Crystal, Case, Theory, Remark, σ_peak of the O K-edge absorption (single peak) [Mb]
reduced-density amorphous InGaZnO4 (ρ = 4.75 g cm⁻³), "mean spectrum of 8 random O atoms, quenched sample no. 5, free of defects, convolved with a 1 eV broadening function, energies calibrated on the observed peak of ZnO", r²SCAN with half a core hole, not checked against measurements; a learned potential made the glass, 1.18